First-principles data

| Formula | Space group | Functional | Remark | Result | lab value |
|---|---|---|---|---|---|
| C12H16Br2CuN8 | C2/c | r2SCAN+rVV10 | - | EFG Vzz (Cu) -3.81 ×10²¹ V/m²; electric field gradient asymmetry η at the copper nucleus 0.13; unsigned quadrupole coupling constant (QCC) of Cu 20.3 MHz; highest nuclear quadrupole resonance frequency of copper 10.2 MHz; EFG Vzz (Br) 4.47 ×10²¹ V/m²; electric field gradient asymmetry η at the bromine nucleus 0.77 | - |
| ordered Hf0.5Zr0.5Nb2 | F-43m | r2SCAN | - | total magnetic moment per atom 0.14 μ_B/atom | - |
| intermetallic Ti3Mn2 | P4/mmm | r2SCAN | - | 3d-projected electron count per Ti site in the occupied bands 3.0; normalized first moment of the occupied Ti 3d projected density of states about EF -1.54 eV; 3d-projected electron count per Mn site in the occupied bands 5.9; normalized first moment of the occupied Mn 3d projected density of states about EF -1.84 eV | - |
| NaAg2ScBr6 (sodium silver scandium bromide) | R3 | r2SCAN+rVV10 | - | electron mass m* in the basal (ab) plane 3.2 m_0; electron mass parallel to the c-axis 25 m_0 | - |
| ScInW2O8 (scandium indium tungsten oxide) | P-3m1 | r2SCAN+U | - | nearest-neighbour W–O distance 1.74 Å; nearest-neighbour Sc–O distance 2.09 Å; nearest-neighbour In–O distance 2.93 Å | - |
| ZrP2O7 (zirconium diphosphate) | P21/c | r2SCAN | - | average electron effective mass 2.00 m_0 | - |
| C49 zirconium disilicide | - | r2SCAN | metallic, and in good metals electrons carry most of the heat | electronic heat conductivity λe at 300 K by the Wiedemann–Franz–Lorenz law 43 W/mK; ratio of bulk to shear moduli (K/G) 1.30; vl 7.37 km s⁻¹; sound velocity vT (shear mode) 4.54 km s⁻¹; average sound velocity 5.01 km s⁻¹; θ_Debye 583 K; κph,min 1.4 W/mK | Debye temperature 678 K |
| Ta4MoAs4 | I4/m | r2SCAN | - | σ_abs/V for a small spherical nanoparticle in water at λ = 400–700 nm 13 μm²/μm³; σ_abs/V for a small spherical nanoparticle in water at λ = 700–1350 nm 4.7 μm²/μm³ | - |
| CsCuNpTe3 | Cmcm | HSE06 | - | calculated bandgap 1.36 eV | - |
| La4Zn2O (lanthanum zinc oxide) | I4/mmm | r2SCAN | - | partial DOS of La 5d states at EF per eV and La atom 0.49; partial DOS of La 4f states at EF per eV and La atom 0.077; partial DOS of Zn 3d states at EF per eV and Zn atom 0.007; partial DOS of O 2p states at EF per eV and O atom 0.012 | - |
| AgScP2S6 | P-31c | r2SCAN+rVV10 | - | 4d-projected electron count per Ag site in the occupied bands 9.9; mean energy of the filled silver 4d states measured from the valence band edge -2.77 eV; 3d-projected electron count per Sc site in the occupied bands 1.6; 3p-projected electron count per P site in the occupied bands 2.9; 3p-projected electron count per S site in the occupied bands 4.6; mean energy of the filled sulfur 3p states measured from the valence band edge -2.79 eV | - |
| RbAgHg2Br6 (rubidium silver mercury bromide) | C2/c | r2SCAN+rVV10 | - | atomic volume 34.4 Å³ per atom | - |
| Ti3RhP2 (titanium rhodium phosphide) | P-4m2 | r2SCAN | - | average Bader volume of Ti 10.0 Å3; average Bader volume of Rh 16.9 Å3; average Bader volume of P 19.6 Å3 | - |
| Rb3U2ZrSe6 (rubidium uranium zirconium selenide) | C2/m | r2SCAN+rVV10 | - | average Bader volume of Rb 27.9 Å3; average Bader volume of U 22.6 Å3; average Bader volume of Zr 15.8 Å3; average Bader volume of Se 35.9 Å3 | - |
| TlC4O2F2 | P-1 | r2SCAN | - | elastic stiffness constant C45 1.8 GPa; elastic stiffness constant C46 -1.9 GPa; elastic stiffness constant C56 -2.0 GPa | - |
| Li2MgNiF6 (lithium magnesium nickel fluoride) | R3 | r2SCAN+U | - | calculated bandgap 5.49 eV | - |